First-principles data

We ran B2GP-PLYP-D3(BJ)//ωB97X-D3(BJ) on gaseous N2H (name: diazenyl radical) (remark: the neutral has a lower form) and found that its adiabatic ionization energy is 8.22 eV.
When an F atom (bonded to Al and Ni of the surface; one of 2 alike) of reacted SF4 (split into S (on Al and Ni), 2 × F (on Al and Ni) and 2 × F (on Al)) on bare NiAl(110) surface (θ = 1.08 nm⁻²) is calculated with r2SCAN on r2SCAN+rVV10 geometries (remark: other products may be lower), the Bader charge of F (ground state) is -0.84 e, the Bader charge of F (with the core hole, counting its charge) is -0.09 e and the adsorbate's gain of Bader electrons with the core hole (which overstates the charge transfer) is 0.35.
When polar orthorhombic (Pca21) Hf0.5Zr0.5O2 with Sr on 3.12% of the cation sites and compensating vacancies on 1.56% of the O sites ((111) film at -3% biaxial strain, one quasi-random Zr16Hf15SrO63 cell, single domain, axis 1 the long one and 3 along the polarization as counted from fluorite) is calculated with GGA-PBEsol (remark: not checked against measurements), the elastic constant C44 is 84 GPa, the elastic constant C55 is 88 GPa and the elastic constant C66 is 120 GPa.
We ran harmonic transition-state theory on rev-vdW-DF2 on the reaction Mo((CH3)3CN)2Cl* → Mo((CH3)3CN)Cl* + (CH3)3CN* on Mo(110) (remark: this method missed its lab check on barriers; the saddle has no imaginary mode on a rigid slab) and found that its log10 of the forward rate constant in s⁻¹ (200 °C) is 10.1, its log10 of the forward rate constant in s⁻¹ (300 °C) is 10.4, its log10 of the forward rate constant in s⁻¹ (400 °C) is 10.6 and its log10 of the backward rate constant in s⁻¹ (300 °C, per site at unit coverages) is 0.7.
We ran PBE0-D3(BJ)/SMD//B3LYP-D4 on the reaction of HCl with InF2(H2O)–OIn(OH)2(H2O) (model compound for In2O3) that cleaves the In–O linkage in aqueous solution (explicit solvation by 3 extra waters, 1 molar etchant in preassociated form, bond from metal to entering group formed first) (remark: this method missed its lab check; the change with temperature is unreliable; the metal has fewer neighbors than in many solids, so may react far more easily than its film; the metal may hold too few waters; ωB97M-V's barriers on metals are below measured ones; forms with a further bridge, which can be much lower, were left out) and found that its log10 of the Eyring rate per bond in s⁻¹ (80 °C, 1 mol/L of preassociated etchant) is 6.3.
When monolayer In2Se3 with the α-In2Se3-type structure (biaxially strained by -2%, initialized in a polar state and then relaxed, six-coordinate metal layer above the four-coordinate one) is calculated with r²SCAN (remark: not checked against measurements), the lattice constant is 3.972 Å, the thickness between its outer atomic planes is 6.84 Å, the height of the middle anion above the metals' mean is 0.399 Å, the out-of-plane 2D polarization (positive upward) is -12.20 pC/m, the electrostatic potential step (vacuum above minus below) is -1.378 V and the mean in-plane 2D stress (positive if tensile) is -2.24 N/m.
When the reaction [C6H4N3]* + Hf(NMe2)4 → NMe2* + [C6H4N3]Hf(NMe2)3* (Hf(NMe2)4 = tetrakis(dimethylamido)hafnium) at a full inhibitor layer of benzotriazole (bound by benzotriazole → C6H4N3* + ½ H2; 4.7 per nm²), less one molecule per cell, on clean Cu(111) (slab cell with a surface area of 1.48 nm²) is calculated with optB88-vdW//r2SCAN+rVV10 (remark: not checked against measurements; an unconfirmed saddle), the transition-state energy (relative to the separated reactants) is 1.16 eV and the activation barrier (from the adsorbed state) is 2.05 eV.
When the band of the Si-O stretch of OH bonded to Si (mixed with the bend of OH bonded to Si; motion of the slab's own bonds; 3 modes per cell) at the reacting site before the step Hf-O-H* + HfCl4 → Hf-O-HfCl3* + HCl (earlier: HfCl4 binds at O-H and loses Cl as HCl, then H2O replaces the grafted group's Cl with OH, releasing HCl (three times)) on α-cristobalite SiO2(101) with 4.9 single silanols per nm² (1.6 nm² cell) is calculated with rev-vdW-DF2 (remark: not checked against measurements), the infrared intensity (per cell, field normal to the surface) is 220 km/mol.
When the reaction Al(C2H5)(Cp)* → Al(Cp)* + C2H5* on Al/Sc-terminated Al3Sc(111) is calculated with rev-vdW-DF2 (remark: this method puts whole depositions too far uphill), the reaction energy (each species adsorbed separately) is -0.08 eV.
We ran ωB97X-D3(BJ) on the product complex of the gas-phase reaction MoOCl4 + Si(OCH3)(OSiH3)3 → MoO(OSi(OSiH3)3)Cl3 + CH3Cl (singlet; second reactant: a molecular model of a methoxy group; surface modeled: silica) and found that its entropy at 298 K and 1 bar relative to the separated reactants is -205.7 J/(mol K) and its total Hirshfeld charge on the first reactant's atoms is 0.12 e.
We ran RPBE on diffusion of interstitial C in cobalt metal [No. 225] (FM) (remark: this method missed its lab check on diffusivities) and found that its migration barrier for diffusion in three dimensions (without zero-point energy) is 1.79 eV and its migration barrier for diffusion in three dimensions (with zero-point energy) is 1.75 eV.
We ran HSE06 on r2SCAN geometries on the 30° 1/3⟨1-100⟩ partial dislocation on the basal plane in aluminium nitride [No. 186] (Burgers vector 1/3⟨1-100⟩, line along ⟨11-20⟩, glide plane (0001), core structure: Al core: glide set, with its core atoms paired along the line; N core: glide set, unreconstructed, dipole array with cores 14 Å apart) (remark: this method missed its lab check; the cell has little or no gap, so it may not be converged) and found that its highest filled level above the bulk valence band (over both cores, with a bulk gap of 5.59 eV) is 2.00 eV and its lowest empty level above the bulk valence band (over both cores, with a bulk gap of 5.59 eV) is 2.23 eV.
When a Si atom (bonded to 1 O at 1.66 Å and 3 C at 1.78 to 1.94 Å; 1.8 Å from the defect's centre; 0.1 Å into the 4H-SiC from the interface) at a C dangling bond (backed by three Si) (charge -1; 0.2 Å into the 4H-SiC from the interface) in a stack of SiO2 film on (1-100)-oriented 4H-SiC is calculated with PBEsol ΔSCF on HSE06 geometries (remark: atoms' shifts narrowly missed their lab check; one small model of the interface; the frozen core made Si's shifts 12% too large in test molecules), the core-level Si 2p binding-energy shift (relative to the same atom without the defect) is -1.09 eV, the initial-state part of the Si 2p shift (relative to the same atom without the defect) is -1.02 eV and the final-state (screening) part of the Si 2p shift (relative to the same atom without the defect) is -0.07 eV.
We ran r²SCAN on an O atom (bonded to 2 In and 1 Zn; to 1 In, 1 Ga and 1 Zn without the defect; 1.57 Å from the defect) at an O vacancy (charge +2; the missing O was bonded to 3 In and 1 Ga; nearest metals In at 1.7 Å, Ga at 2.5 Å, In at 2.5 Å, In at 2.6 Å and Zn at 3.0 Å) in amorphous InGaZnO4 of low density (5.53 g/cm³) (remark: such values missed their lab check; a learned potential made the glass; includes a lasting rearrangement of the glass) and found that its quadrupole coupling C_Q of ¹⁷O is 5.08 MHz and its field-gradient asymmetry η is 0.35.
When Ba2Pd [No. 62] (geometry optimized at the r²SCAN level, axis convention b < a < c) is calculated with LAK, the ballistic conductance per area (across the (001) plane) is 0.151 ×10¹⁵ S/m², the ballistic conductance per area (across the (100) plane) is 0.255 ×10¹⁵ S/m², the ballistic conductance per area (across the (010) plane) is 0.250 ×10¹⁵ S/m², the ballistic conductance per area (across the (110) plane) is 0.268 ×10¹⁵ S/m², the ballistic conductance per area (across the (101) plane) is 0.232 ×10¹⁵ S/m² and the ballistic conductance per area (across the (011) plane) is 0.232 ×10¹⁵ S/m².
When the reactant complex of the gas-phase protolysis SiH3N(CH3)2 + HCOOH → SiH3OCHO + HN(CH3)2 (singlet) is calculated with ωB97X-D3(BJ), the Si-N distance (bond that the reaction breaks) is 1.75 Å, the Si-N Mayer bond order (bond that the reaction breaks) is 1.00, the H-O distance (bond that the reaction breaks) is 1.01 Å, the H-O Mayer bond order (bond that the reaction breaks) is 0.88, the Si-O distance (bond that the reaction forms) is 3.65 Å and the Si-O Mayer bond order (bond that the reaction forms) is 0.00.